We ran DFT-r2SCAN on C-site N (next to 2 Hf and 4 Zr) in Hf5Zr2C7 in I4/mmm (doped with 7.14% nitrogen) and found that its cell length a is 3.289 Å, its c lattice constant is 32.59 Å, its average distance from the dopant site to its 6 nearest neighbors is 2.335 Å and its lattice volume change on a per-atom basis is -0.543 %.